First-principles data

Formula, Symmetry, System, Method, Remark, Result
an O vacancy with added 2 H near the interface of amorphous HfO2 on amorphous InGaZn4O7, -, 1.8 Å into the amorphous HfO2 from interface 1, r2SCAN, one site in one model; the defect moves or rebonds away from this site; a lower structure may be missing; not checked against measurements, "passivation energy gain relative to 2 free H atoms (positive = bound), for charge +2 both with and without the added atoms 4.01 eV"
amorphous In-Ga-Zn oxide (In:Ga:Zn = 3:1:2), -, "O atom (bonded to 4 In; 3.01 Å from the defect) at an O vacancy holding one H (charge +1; as H on metal; the missing O was bonded to 3 In and 1 Zn; nearest metals Zn at 1.7 Å, In at 2.2 Å, In at 2.5 Å, In at 2.6 Å and In at 3.4 Å)", HSE06 on r2SCAN geometries, such values missed their lab check; a learned potential made the glass; includes a lasting rearrangement of the glass, ¹⁷O C_Q 1.43 MHz
amorphous In-Ga oxide (In:Ga = 2:1), -, "O atom (bonded to 4 In; 3.26 Å from the defect) at interstitial H (charge -1; as a hydroxyl; nearest metals In at 2.4 Å, In at 2.6 Å, In at 2.7 Å, In at 2.8 Å and Ga at 3.1 Å)", r2SCAN, "not checked against measurements; a learned potential made the glass; metals trap two of the electrons, and in HSE06 such forms are almost never as stable as charge +1; without the cell's charged background, about 0.2 eV higher per unit of positive charge; with the core hole its sign may differ", "initial-state O 1s core-level shift (CLS) from the mean O binding energy in the defect-free film -0.12 eV; O 1s binding energy shift in the initial-state approximation, relative to the same atom without the defect 0.09 eV"
gas-phase ZrCl(NH2)2 fragmenting into Zr(NH2)2 and atomic chlorine, -, -, B2GP-PLYP-D3(BJ)//ωB97X-D3(BJ), not checked against measurements; a ground state's spin is unsure, BDE(0 K) 5.55 eV
a free-standing (100) film of 6 cation layers cut from polar orthorhombic (Pca21) Hf0.5Zr0.5O2, -, "polar axis c, Hf and Zr in alternate planes, 1×2 cell, bare, doped with 1 Sr for Hf and 1 O vacancy per 51 Å² cell, dopants in the second cation layer at the face with the lower vacuum level before doping", r2SCAN+rVV10, not checked against measurements; includes a lasting rearrangement of the host; the k-mesh can miss a band edge, ionisation energy (face with the higher vacuum level before doping) 7.59 eV; ionisation energy (face with the lower vacuum level before doping) 7.07 eV; electron affinity (face with the higher vacuum level before doping) 3.51 eV; electron affinity (face with the lower vacuum level before doping) 2.99 eV; calculated bandgap energy (counting any surface states) 4.07 eV
amorphous Al2O3 with 7.2 OH/nm², -, "reaction O-H* + MoOF4 → O-MoOF3* + HF at a full inhibitor layer of bis(dimethylamino)dimethylsilane (bound by SiMe2(NMe2)2 + H* → SiC4H12N* + C2H7N; 1.8 per nm²), less one molecule per cell,, 1.11 nm² supercell, gas pressure 10 Pa", transition-state theory on optB88-vdW//r2SCAN+rVV10, not checked against measurements; its electronic state is in doubt; one patch of a glass that a learned potential made; the slab has a lower form; with estimated vibrations, log10 γ (γ = reaction probability per collision) at 400 °C 0.0
α-cristobalite SiO2(101) with 4.9 single silanols per nm², -, "Al atom (in C2H6Al; bonded to 2 C, and to 2 O of the surface) of the adsorbed product of the step O-SiMe3* + AlMe3 → O-AlMe2* + SiMe4 (earlier: SiMe3(NMe2) binds at O-H and loses NMe2 as HNMe2), coverage 0.61 per nm²", r2SCAN ΔSCF on r2SCAN+rVV10 geometries, not checked against measurements; the product may have lower forms, Al 2p3/2 core-level shift vs. Al bonded to 3 C in gas-phase Al(CH3)3 -0.26 eV; initial-state part of the Al 2p3/2 shift (relative to Al bonded to 3 C in gaseous AlMe3) 0.44 eV; final-state (screening) part of the Al 2p3/2 shift (relative to Al bonded to 3 C in gaseous AlMe3) -0.70 eV
CH2CCHC* → CHCCHC* + H* on Ni(111), -, -, rev-vdW-DF2, this method missed its lab check, "ETS − EIS, with the adsorbed reactant as initial state 0.58 eV"
gas-phase ion-pair formation e⁻ + Se(OMe) → Se⁻ + OCH3⁺ (rearranged) + e⁻, -, -, CCSD(T)//ωB97X-D3(BJ), not checked against measurements, minimum energy thermochemically required for the reaction at 0 K 7.56 eV
h-BN, P63/mmc, Rh on B's site, r2SCAN+rVV10 with HSE06 band edges, -, "zero-phonon transition energy for hole capture by the q = -1 defect 3.77 eV; relaxation energy for hole capture in charge state -1 0.58 eV; avg. phonon energy (h⁺ capture at q = -1) 97 meV; lower-bound estimate of the Huang–Rhys parameter S for hole trapping in charge state -1 6.0; classical barrier for nonradiative hole capture in charge state -1 4.34 eV; spectral width of the emission at T = 300 K (h⁺ capture, initial q = -1) 0.58 eV"
single H adatom on a freestanding 1T-PtSe2 monolayer, -, -, rev-vdW-DF2, not checked against measurements, neutral-state formation energy with gaseous H2 as the reference phase 0.93 eV
Mg interstitial in a-LaAlO3, -, "charge state +2, averaged over cells", DD-PBE0 on r2SCAN geometries, not checked against measurements; a learned potential made the glass; a lower path may be missing, migration barrier over 10 Å from the lowest-energy site 2.91 eV